Computed values

compound & case & functional & remark & result \\
\hline
α-cristobalite SiO2(101) with 4.9 Si-H per nm² & etch step (*O)3SiH + HCl(g) → (*O)3SiCl + H2(g) (HCl replacing H), 1.63 nm² surface cell & transition-state theory on HSE06-D3(BJ)//r2SCAN+rVV10 with a ωB97M-V cluster correction & r2SCAN+rVV10 missed its lab check on barriers & log10(r/s⁻¹) for barrier crossing per vacant site from the gas at 1 Torr and 25 °C -26.0; log10(r/s⁻¹) for barrier crossing per vacant site from the gas at 1 Torr and 250 °C -13.7; log10(r/s⁻¹) for barrier crossing per vacant site from the gas at 1 Torr and 600 °C -7.0; log10 of the elementary-step rate constant in s⁻¹ from the adsorbed state at T = 25 °C -20.0; log10 of the elementary-step rate constant in s⁻¹ from the adsorbed state at T = 250 °C -6.4 \\
Si(111) with one H on each top Si atom & etch step Br2(g) → Br (on a further H) + Br (on a further Si), with the surface's Si-Si and Si-H parted, which frees HBr (the first reaction of Br2 near the Si-Si back bond of (*Si)2SiBr2; once the site has reacted with 1 HBr), 1.15 nm² surface cell & transition-state theory on RPBE//r2SCAN+rVV10 & r2SCAN+rVV10 missed its lab check on barriers; another bond may react more easily & log10(rate/s⁻¹) per free site, from the gas at 1 Torr and 25 °C -14.7; log10(rate/s⁻¹) per free site, from the gas at 1 Torr and 250 °C -7.6; log10(rate/s⁻¹) per free site, from the gas at 1 Torr and 600 °C -3.7 \\